Computed values

compound; functional; remark; result
cubic Ni3Ge (110)/orthorhombic GeSe (100); r2SCAN+rVV10 with HSE06 band edges; this method failed a lab check: a barrier's change between two metals on one substrate; "Schottky barrier to the conduction band 0.343 eV; Schottky barrier to the valence band 0.989 eV"
tetragonal HfH2 (101)/hexagonal ZnO (11-20); r2SCAN+rVV10 with HSE06 band edges; this method failed a lab check: a barrier's change between two metals on one substrate; "Schottky barrier to the conduction band -0.0211 eV; Schottky barrier to the valence band 2.54 eV"
Fm-3m Co2MnGa(100) on P4/nmm LaSF(001); r2SCAN+rVV10 with HSE06 band edges; this method failed a lab check: a barrier's change between two metals on one substrate; "Schottky barrier to the conduction band -0.0585 eV; Schottky barrier to the valence band 2.41 eV"
a-Al2Hf2O7 on top of 4H-SiC; r2SCAN with hybrid band edges; "a learned potential made the glass; this method failed a lab check: barrier for electrons"; conduction band offset (Al2Hf2O7 relative to 4H-SiC) 1.24 eV
Im-3m Cs(110) on Pnma Ca2Ge(100); r2SCAN+rVV10 with HSE06 band edges; this method failed a lab check: a barrier's change between two metals on one substrate; "Schottky barrier to the conduction band 0.182 eV; Schottky barrier to the valence band 0.513 eV"
Sc (0001) contact to ZrS3 monolayer; r2SCAN+rVV10 with HSE06 band edges; "the sheet didn't stay whole; this method failed a lab check: a barrier's change between two contacts, against spectra"; "Schottky barrier to the conduction band -0.0219 eV; Schottky barrier to the valence band 2.05 eV"
cubic SrTl (111)/trigonal Ge2As2Te5 (0001); r2SCAN+rVV10 with HSE06 band edges; this method failed a lab check: a barrier's change between two metals on one substrate; "Schottky barrier to the conduction band 0.0882 eV; Schottky barrier to the valence band 0.363 eV"
Cmcm TaB(111) on R-3m GaGeTe(0001); r2SCAN+rVV10 with HSE06 band edges; this method failed a lab check: a barrier's change between two metals on one substrate; "Schottky barrier to the conduction band 0.186 eV; Schottky barrier to the valence band 0.618 eV"
cubic LaMg2 (111)/orthorhombic LaFeO3 (110); r2SCAN+rVV10 with HSE06 band edges; this method failed a lab check: a barrier's change between two metals on one substrate; "Schottky barrier to the conduction band 0.880 eV; Schottky barrier to the valence band 2.78 eV"
monoclinic Pd5B2 (100)/trigonal Ge2Sb2Te5 (0001); r2SCAN+rVV10 with HSE06 band edges; this method failed a lab check: a barrier's change between two metals on one substrate; "Schottky barrier to the conduction band 0.0868 eV; Schottky barrier to the valence band 0.246 eV"
Zr (0001) contact to WS2 monolayer; r2SCAN+rVV10 with HSE06 band edges; "the sheet didn't stay whole; this method failed a lab check: a barrier's change between two contacts, against spectra"; "Schottky barrier to the conduction band 0.772 eV; Schottky barrier to the valence band 1.29 eV"
P4/mbm Nb3Si2(111) on Fm-3m LaN(100); r2SCAN+rVV10 with HSE06 band edges; this method failed a lab check: a barrier's change between two metals on one substrate; "Schottky barrier to the conduction band -0.593 eV; Schottky barrier to the valence band 1.24 eV"
AuIn2 (111) contact to SnSe2 monolayer; r2SCAN+rVV10 with HSE06 band edges; this method failed a lab check: a barrier's change between two contacts, against spectra; "Schottky barrier to the conduction band 0.0452 eV; Schottky barrier to the valence band 1.39 eV"
fcc Au (100)/orthorhombic TlF3 (010); r2SCAN+rVV10 with HSE06 band edges; this method failed a lab check: a barrier's change between two metals on one substrate; "Schottky barrier to the conduction band -0.578 eV; Schottky barrier to the valence band 3.82 eV"
CdZnTe2 (110)/Pd interface; r2SCAN with HSE06 band edges; "this method failed a lab check: a barrier's change between two contacts on one III–V crystal; this method failed a lab check: a barrier's change between two nitrides or other such compounds on Si or Ge"; "Schottky barrier to the conduction band 0.642 eV; Schottky barrier to the valence band 0.835 eV"
cubic HfN (100)/cubic SrSe (100), lattice match 2; r2SCAN+rVV10 with HSE06 band edges; this method failed a lab check: a barrier's change between two metals on one substrate; "Schottky barrier to the conduction band 0.0666 eV; Schottky barrier to the valence band 2.87 eV"